Simulation summary

Within DFT (PBEsol), Ga3As2Sb (space group Cm, #8) is found to have a lattice constant a of 13.61 Å, a unit cell dimension b of 4.118 Å, a lattice parameter c of 11.61 Å and a conventional-cell β of 115.1 °. Cu incorporated on the Cd sublattice in CdHgSSe (space group R3m, #160) (14.3% Cu-doped) was studied in DFT (PBE), where its lattice constant a equals 4.255 Å, its lattice parameter c equals 21.12 Å, its avg. dopant–NN distance (4 neighbors) equals 2.381 Å and its volume change per atom equals -2.860 %.